LaCoAl11 in C2/m by DFT-r2SCAN => distance between the nearest cobalt and aluminum atoms 2.54 Å, smallest aluminum–aluminum separation d$_{min}$ 2.57 Å, distance between the nearest lanthanum and aluminum atoms 3.28 Å
Pd$_{6}$Ag$_{2}$S in Fm-3m, No. 225 by DFT-r2SCAN => distance between the nearest palladium and sulfur atoms 2.21 Å, distance between the nearest palladium and silver atoms 2.95 Å
CrFe$_{5}$Al$_{6}$ in Cmmm, No. 65 by DFT-r2SCAN => distance between the nearest iron and aluminum atoms 2.59 Å, distance between the nearest chromium and aluminum atoms 2.62 Å
La$_{6}$FeBr$_{10}$ in P4$_{1}$, No. 76 by r2SCAN+rVV10 => distance between the nearest lanthanum and iron atoms 2.26 Å, distance between the nearest lanthanum and bromine atoms 2.97 Å
BaCeAgTe$_{2}$Se in Cmcm, No. 63 by r2SCAN+rVV10 => distance between the nearest silver and selenium atoms 2.71 Å, distance between the nearest silver and tellurium atoms 2.79 Å, distance between the nearest cerium and selenium atoms 3.00 Å, distance between the nearest barium and selenium atoms 3.30 Å
Ni$_{5}$Ga$_{2}$Al in Cmmm, No. 65 by DFT-r2SCAN => distance between the nearest nickel and aluminum atoms 2.39 Å, distance between the nearest nickel and gallium atoms 2.46 Å
CaY2HfAs4 in P2/m by DFT-r2SCAN => distance between the nearest hafnium and arsenic atoms 2.76 Å, distance between the nearest yttrium and arsenic atoms 2.85 Å, distance between the nearest calcium and arsenic atoms 2.87 Å
ZnGaSn$_{2}$ in R3m, No. 160 by DFT-r2SCAN => distance between the nearest zinc and gallium atoms 2.81 Å, distance between the nearest zinc and tin atoms 2.83 Å
Cu2(PO4)(OH) in P21/c by DFT-r2SCAN => distance between the nearest hydrogen and oxygen atoms 0.97 Å, distance between the nearest phosphorus and oxygen atoms 1.52 Å, distance between the nearest copper and oxygen atoms 1.92 Å
half-Heusler HoPdBi by DFT-r2SCAN => distance between the nearest holmium and palladium atoms 2.88 Å, distance between the nearest palladium and bismuth atoms 2.88 Å
RhSbSe in Pca2$_{1}$, No. 29 by DFT-r2SCAN => distance between the nearest rhodium and selenium atoms 2.56 Å, distance between the nearest rhodium and antimony atoms 2.60 Å
Ca6Ni2Sn in Immm by DFT-r2SCAN => smallest nickel–nickel separation d$_{min}$ 2.29 Å, distance between the nearest calcium and nickel atoms 2.90 Å, distance between the nearest calcium and tin atoms 3.20 Å
Cs$_{2}$Pb$_{2}$Te$_{2}$Se in C2/m, No. 12 by r2SCAN+rVV10 => distance between the nearest lead and selenium atoms 2.78 Å, distance between the nearest lead and tellurium atoms 3.06 Å, distance between the nearest cesium and selenium atoms 3.63 Å
ZrCrMn in Pm, No. 6 by DFT-r2SCAN => distance between the nearest chromium and manganese atoms 2.51 Å, smallest chromium–chromium separation d$_{min}$ 2.52 Å, smallest manganese–manganese separation d$_{min}$ 2.52 Å, distance between the nearest zirconium and manganese atoms 2.95 Å
LaPd$_{4}$Al$_{6}$ in P-6m2, No. 187 by DFT-r2SCAN => distance between the nearest palladium and aluminum atoms 2.53 Å, distance between the nearest lanthanum and palladium atoms 3.28 Å
La$_{2}$Pd$_{4}$PtSn$_{3}$ in P-4m2, No. 115 by DFT-r2SCAN => distance between the nearest palladium and tin atoms 2.60 Å, distance between the nearest palladium and platinum atoms 2.74 Å, distance between the nearest lanthanum and palladium atoms 3.25 Å
C$_{16}$H$_{13}$Cl$_{5}$CoN$_{4}$ in P-1, No. 2 by r2SCAN+rVV10 => distance between the nearest nitrogen and hydrogen atoms 1.03 Å, distance between the nearest carbon and hydrogen atoms 1.08 Å, distance between the nearest carbon and nitrogen atoms 1.32 Å, smallest carbon–carbon separation d$_{min}$ 1.36 Å, distance between the nearest hydrogen and chlorine atoms 2.15 Å, distance between the nearest cobalt and chlorine atoms 2.25 Å
C$_{14}$H$_{42}$CdN$_{4}$O$_{16}$ in C2, No. 5 by r2SCAN+rVV10 => distance between the nearest hydrogen and oxygen atoms 0.97 Å, distance between the nearest nitrogen and hydrogen atoms 1.02 Å, distance between the nearest hydrogen and carbon atoms 1.09 Å, distance between the nearest carbon and oxygen atoms 1.24 Å, distance between the nearest cadmium and oxygen atoms 2.31 Å
Ba$_{2}$AlNpS$_{6}$ in Fm-3m, No. 225 by DFT-r2SCAN => distance between the nearest aluminum and sulfur atoms 2.39 Å, distance between the nearest neptunium and sulfur atoms 2.57 Å, distance between the nearest barium and sulfur atoms 3.51 Å
Na$_{3}$NbF$_{7}$ in Cm, No. 8 by DFT-r2SCAN => distance between the nearest niobium and fluorine atoms 2.01 Å, distance between the nearest sodium and fluorine atoms 2.23 Å
K$_{3}$Y$_{2}$InSe$_{6}$ in C2/m, No. 12 by r2SCAN+rVV10 => distance between the nearest indium and selenium atoms 2.81 Å, distance between the nearest yttrium and selenium atoms 2.88 Å, distance between the nearest potassium and selenium atoms 3.25 Å
C$_{7}$H$_{9}$N$_{3}$O$_{4}$ in P-1, No. 2 by r2SCAN+rVV10 => distance between the nearest hydrogen and nitrogen atoms 1.01 Å, distance between the nearest hydrogen and oxygen atoms 1.03 Å, distance between the nearest carbon and hydrogen atoms 1.08 Å, distance between the nearest oxygen and nitrogen atoms 1.24 Å, distance between the nearest carbon and oxygen atoms 1.26 Å, smallest carbon–carbon separation d$_{min}$ 1.37 Å
Cs2TaAt6 in I4/mmm by r2SCAN+rVV10 => distance between the nearest tantalum and astatine atoms 2.86 Å, distance between the nearest cesium and astatine atoms 4.12 Å
C10H8N14Zn in P-1 by r2SCAN+rVV10 => distance between the nearest carbon and hydrogen atoms 1.08 Å, smallest nitrogen–nitrogen separation d$_{min}$ 1.13 Å, distance between the nearest carbon and nitrogen atoms 1.34 Å, smallest carbon–carbon separation d$_{min}$ 1.38 Å, distance between the nearest zinc and nitrogen atoms 2.11 Å